At the r2SCAN+rVV10 level, Ag<sub>2</sub>SbBr<sub>6</sub> (Pnnm, no. 58) shows a D(E<sub>F</sub>) of 0.80 per eV per atom.

According to DFT (r2SCAN), LaAg2In (Fm-3m) has an interband contribution to ε<sub>2</sub> at 0.5 eV of 37, an interband contribution to ε<sub>2</sub> at 0.75 eV of 31, an interband contribution to ε<sub>2</sub> at 1 eV of 32, an interband contribution to ε<sub>2</sub> at 1.25 eV of 37, an interband contribution to ε<sub>2</sub> at 1.5 eV of 32 and an interband contribution to ε<sub>2</sub> at 2 eV of 12.

According to DFT (r2SCAN), Sn<sub>3</sub>Pd<sub>12</sub>Y (P4/mmm, no. 123) has an average imaginary part of the interband relative permittivity (800–2500 nm) of 44.

At the DFT (r2SCAN) level, Ga<sub>5</sub>Co<sub>2</sub>Ti (I4/mmm, no. 139) (remark: metallic, and in good metals electrons carry most of the heat) shows a B/G ratio of 1.75, a speed of sound (longitudinal) of 5.46 km s⁻¹, a transverse acoustic velocity of 3.11 km s⁻¹, an average elastic wave velocity v<sub>m</sub> of 3.46 km s⁻¹, a Debye temperature T<sub>D</sub> of 432 K and an amorphous limit of the lattice thermal conductivity of 1.1 W/(m·K).

At the DFT (r2SCAN) level, PtAu2 (P-3m1) shows a D(E<sub>F</sub>) with spin-orbit interaction of 0.42 per eV per atom.

At the DFT (r2SCAN) level, orthorhombic Dy3NiSi2 (Pnma) (remark: 4f moments left out) shows a d ln M/d ln V of -0.15 and a hydrostatic bulk modulus of 83.7 GPa.

According to DFT (r2SCAN), Sr4Ca3Zn2 (C2/m) has a site-projected magnetic moment of Zn of 0.15 Bohr magnetons.

At the DFT (r2SCAN) level, TiInCoS<sub>3</sub> (P2<sub>1</sub>/m, no. 11) shows a computed change in band gap per unit volumetric strain of 0.30 eV, a computed volume deformation potential of the minimum direct band gap of 0.28 eV and a d ln M/d ln V of 0.34.

At the hybrid DFT (HSE06) level, GdRb<sub>3</sub>O<sub>3</sub> (C2/m, no. 12) shows a computed E<sub>g</sub>^dir of 3.39 eV.

At the r2SCAN+U level, AgNiAuO4 (Imma) shows an elastic tensor component C<sub>11</sub> of 153 GPa, an elastic tensor component C<sub>12</sub> of 112 GPa, an elastic tensor component C<sub>13</sub> of 113 GPa, an elastic tensor component C<sub>22</sub> of 242 GPa, an elastic tensor component C<sub>23</sub> of 135 GPa and an elastic tensor component C<sub>33</sub> of 154 GPa.

At the DFT (r2SCAN) level, PtPd<sub>2</sub>Ge<sub>2</sub> (Cmc2<sub>1</sub>, no. 36) shows a Pd 4d orbital occupancy per atom of 9.3, a centroid of the occupied Pd 4d PDOS (E<sub>F</sub> = 0) of -3.55 eV, a Pt 5d orbital occupancy per atom of 9.0, a centroid of the occupied Pt 5d PDOS (E<sub>F</sub> = 0) of -3.56 eV, a Ge 4s orbital occupancy per atom of 1.4 and a centroid of the occupied Ge 4s PDOS (E<sub>F</sub> = 0) of -9.31 eV.

At the DFT (r2SCAN) level, L12 AuCu<sub>3</sub> (Pm-3m, no. 221) shows a real permittivity ε′ at 633 nm of -10 and an optical dielectric constant (imaginary part, 633 nm) of 8.9.